PBEsol gives cubic Pd2Si (Fm-3m, no. 225) (+1.5% equibiaxial strain in (001)) a density of states within about 0.2 eV of the Fermi level of 0.460 states/eV per atom, a mean Fermi velocity of 6.754 10⁵ m/s, an energy relative to the unstrained cell of -0.870 meV/atom and a mean in-plane stress, positive in tension of 1.694 GPa.
PBEsol gives cubic perovskite SrNbO3 a density of states within about 0.2 eV of the Fermi level of 0.248 states/eV per atom.
PBEsol predicts that delta-NbNi3 has a density of states within about 0.2 eV of the Fermi level of 0.642 states/eV per atom.
PBE gives Ge3C (P-4m2) (remark: doubtful) a density of states within about 0.2 eV of the Fermi level of 0.101 states/eV per atom.
PBEsol gives trigonal Ta2N (P-3m1, no. 164) (uniaxially strained by -1.2% along [0001]) a density of states within about 0.2 eV of the Fermi level of 0.366 states/eV per atom, a mean Fermi velocity of 6.678 10⁵ m/s, an energy relative to the unstrained cell of 1.596 meV/atom and a uniaxial stress, positive in tension of -3.484 GPa.
revPBE gives trigonal NbMo2 (P-3m1, no. 164) a density of states within about 0.2 eV of the Fermi level of 0.554 states/eV per atom and a mean Fermi velocity of 7.209 10⁵ m/s.
MS2 gives Co2CuAl (P-6m2) a density of states within about 0.2 eV of the Fermi level of 0.440 states/eV per atom, a mean Fermi velocity of 4.049 10⁵ m/s, a spin polarisation near the Fermi level of -13.29 % and a largest spin moment on one atom of 1.473 μB.
PBE predicts that orthorhombic MnPtNi2 (Pmm2, no. 25) (-1.6% equibiaxial strain in (010)) has a density of states within about 0.2 eV of the Fermi level of 0.880 states/eV per atom, a spin polarisation near the Fermi level of 2.21 %, a largest spin moment on one atom of 3.375 μB, an energy relative to the unstrained cell of 5.239 meV/atom and a mean in-plane stress, positive in tension of -4.394 GPa.